Computed values

InBiS₂ [P3m1, #156], constrained to the AuBiS₂ lattice / PBEsol / mean NN distance 2.683 Å / average distance from the In site to its 3 nearest neighbors 2.623 Å
RuAg [P6̄m2, #187], constrained to the CoAg lattice / PBE / mean NN distance 2.709 Å / average distance from the Ru site to its 12 nearest neighbors 2.744 Å
Ge2O3H2 [R-3], +2.25% shear strain between [11-20] and [1-100] / r2SCAN+D3(BJ) / mean NN distance 1.611 Å / minimum first-shell distance around Ge 1.492 Å / maximum distance from Ge to its first-shell neighbors 1.509 Å
TiCrO₄ [Pmn2₁, #31], [010], [001] shear strain component = +2.25% / PBEsol / mean NN distance 1.880 Å / minimum first-shell distance around O 1.828 Å / maximum distance from O to its first-shell neighbors 2.027 Å
TiSnS₄, atomically thin sheet, constrained to the ZrSnS₄ lattice / PBE / mean NN distance 2.510 Å / thickness between the outermost atoms 2.808 Å / average distance from the Ti site to its 6 nearest neighbors 2.494 Å
InAlSe₂ [Cm, #8], +2% [100] uniaxial strain, lateral dimensions fixed / PBE+D3(BJ) / mean NN distance 2.581 Å / minimum first-shell distance around In 2.678 Å / maximum distance from In to its first-shell neighbors 2.801 Å
Bi2S3, sheet, +2% biaxial strain in its plane / r2SCAN / mean NN distance 2.645 Å / thickness between the outermost atoms 6.112 Å / minimum first-shell distance around Bi 2.582 Å / maximum distance from Bi to its first-shell neighbors 3.008 Å
WMoS₄, atomically thin sheet, isotropic in-plane strain of +2% / PBE / mean NN distance 2.427 Å / thickness between the outermost atoms 3.092 Å / minimum first-shell distance around Mo 2.430 Å / maximum distance from Mo to its first-shell neighbors 2.438 Å